First-principles data

Q: What does r2SCAN+rVV10 give for the reaction GeH2* → GeH* + H* (decomposition of an adsorbed fragment; the group's H moves to a surface Ge atom that is bonded to its site) bridging neighbouring atoms of two dimers in one row (Si and Si) on otherwise clean 2×1 surface of fully strained Si0.5Ge0.5(001) on Si, in-plane strain −2.0% (slab model with a 2.36 nm² lateral cell) (remark: one random arrangement of the alloy)?
A: The transition-state interatomic distance of the H–Ge bond made in the reaction is 1.75 Å, the TS bond length of the Ge–H bond that is cleaved is 1.94 Å and the lower bound on the imaginary mode frequency at the first-order saddle point is 385 cm^-1.

Task: estimate the r2SCAN+rVV10 result for the reaction SiH2* → SiH* + H* (decomposition of an adsorbed fragment; the group's H moves to a surface Ge atom that is two bonds from its site) bridging the two atoms of one dimer (Ge and Ge) on otherwise clean Ge(001)-2×1 with an in-plane strain of −1.5% (slab model with a 2.48 nm² lateral cell).
Answer: transition-state interatomic distance of the H–Ge bond made in the reaction 1.73 Å, TS bond length of the Si–H bond that is cleaved 2.10 Å and lower bound on the imaginary mode frequency at the first-order saddle point 817 cm^-1